Calculated properties

When a Zn atom (bonded to 4 O; to 5 O without the defect; 3.73 Å from the defect) at interstitial H (charge +1; as a hydroxyl; nearest metals Ga at 2.3 Å, In at 2.7 Å, In at 2.8 Å, Ga at 2.8 Å and In at 3.0 Å) in amorphous InGaZnO4 is calculated with r²SCAN (remark: not checked against measurements; a learned potential made the glass; without the cell's charged background, about 0.2 eV higher per unit of positive charge; with the core hole its sign may differ), the Zn 1s binding energy shift in the initial-state approximation, relative to the Zn mean in the pristine film is -0.07 eV and the change in the atom's initial-state Zn 1s binding energy on introducing the defect is 0.21 eV. When gaseous RuMe(CO)⁻ (triplet, anion of: carbonyl(methyl)ruthenium) is calculated with ωB97X-D3(BJ) (remark: a ground state's spin is unsure), the zero point energy (ZPE) is 1.108 eV and the highest normal-mode frequency (harmonic) is 3008 cm⁻¹. When tetragonal P42/nmc ZrO2 with Er substituting 12.5% of the cation sites and charge-compensating vacancies on 3.12% of the O sites (zero pressure, one Zr28Er4O62 SQS) is calculated with HSE06 on r²SCAN+rVV10 geometries (remark: the same calculation in r2SCAN+rVV10 missed its lab check; a more distorted form of the stress-free polar phase is lower), the ΔE relative to the polar Pca2_1 phase is -40.8 meV per formula unit. We ran B2GP-PLYP-D3(BJ)//ωB97X-D3(BJ) on gaseous RuOF4 (name: tetrafluorooxoruthenium) (remark: not checked against measurements; a ground state's spin is unsure) and found that its adiabatic EA is 4.16 eV and its anion VDE is 4.38 eV. We ran rev-vdW-DF2 on a parallel bilayer of CdI2-type PbCl2 on InSe midway between AbbA BcA and AbbA CaB stacking (stacking order: bottom → top, anions: uppercase, in-plane lattices: strained to match) (remark: not checked against measurements) and found that its ΔV (top vacuum − bottom vacuum) is 50.9 mV. When a pair of neutral Ba and Ta atoms in vacuum (lowest-lying state found, central collision (b = 0), energy in the centre-of-mass frame) is calculated with scalar-relativistic CCSD(T) (remark: not checked against measurements; lacks spin-orbit coupling, which matters here), the minimum approach distance at an energy of 30 eV is 1.575 angstrom and the minimum approach distance at an energy of 100 eV is 1.279 angstrom. When an antiparallel bilayer of SnSe2 in AbC AcB stacking (under a vertical pressure of 2 GPa, sites lettered from the bottom, anions in capitals) is calculated with r²SCAN+rVV10 (remark: not checked against measurements), the d_int (distance between the layers' facing atomic planes) is 2.805 angstrom, the ΔV (top vacuum − bottom vacuum) is 33.7 mV, the ω_shear (rigid layers) is 22.9 cm⁻¹, the interlayer breathing mode frequency in the rigid-layer approximation is 37.4 cm⁻¹, the difference in mean electrostatic potential at the atomic sites (upper layer minus lower) is 36.4 mV and the electron transfer between the layers (positive when the upper layer gains electrons) is -1.01 ×10¹² cm⁻². We ran r²SCAN+rVV10//rev-vdW-DF2 on CHNH2* dissociation into NH2* + CH* on the silicon-terminated (210) surface of HfSi (b < c < a setting) (remark: the same calculation in rev-vdW-DF2 missed its lab check) and found that its activation energy from the adsorbed reactant is 0.97 eV. We ran rev-vdW-DF2//r²SCAN+rVV10 on the reaction OctPO3H2 → C8H18O3P* + H* (by O-H scission; OctPO3H2 = octylphosphonic acid) on clean Mo(110) (supercell area of 1.54 nm²) (remark: r2SCAN+rVV10 missed its lab check on barriers; crowded by its periodic images) and found that its activation energy from the adsorbed state is 0.13 eV and its TS energy relative to separated reactants is -2.00 eV. When gaseous GaCpCl2 (name: dichloro(cyclopentadienyl)gallium) is calculated with ωB97X-D3(BJ), the largest Cl–Ga–Cg angle (Cg = Cp ring centroid) is 142 deg. We ran HSE06 on r²SCAN+rVV10 geometries on monolayer GeS in the SnS structure (at +2% strain along the armchair axis with the other axis held, in a form with no polar shift, on the polar form's lattice) (remark: not checked against measurements) and found that its E_tot w.r.t. the polar form is 942.16 meV per 4-atom cell. When a free-standing 0.7 nm thick (10-10) film of Ru (space group P63/mmc) (6 atomic layers, both faces Ru-terminated and cut 0.78 Å above the next layer, with 8.7 Cl atoms/nm² adsorbed in an ordered layer on the top face, 300 K, current along [1-210]) is calculated with r²SCAN (remark: not checked against measurements; magnetic here, unlike the bulk, perhaps spuriously; functionals differ widely on its moments; the adsorbed atoms are so close that they probably repel and overlap), the width-normalised ballistic conductance for a chemical potential shift of -0.2 eV is 12.1 G₀/nm, the width-normalised ballistic conductance for a chemical potential shift of -0.1 eV is 12.5 G₀/nm, the width-normalised ballistic conductance for a chemical potential shift of +0.1 eV is 12.0 G₀/nm and the width-normalised ballistic conductance for a chemical potential shift of +0.2 eV is 11.5 G₀/nm.